Computed values

Crystal & Symmetry & Case & Method & Result \\
\hline
Mg3Al2O6 & R3m & - & TPSSh & calculated direct gap Eg,dir 4.807 eV \\
antiperovskite Ba3SnO & Pm-3m & +3% biaxial strain in the (001) plane, other dimensions held & r2SCANh+SOC & calculated direct gap Eg,dir 0.346 eV; elastic strain energy 17.93 meV/atom; average in-plane stress (tensile positive) 2.625 GPa \\